compound; system; method; remark; shortest titanium-aluminum distance [Å]; additional expansion perpendicular to the boundary plane vs. the clean boundary [Å]
Ti at the Σ3 (111)[1-10] symmetric tilt grain boundary (coherent twin) in fcc Al; substituting for Al, 2.89 solute atoms per nm²; r2SCAN; the solute's site lies off the boundary plane; 2.80; -0.02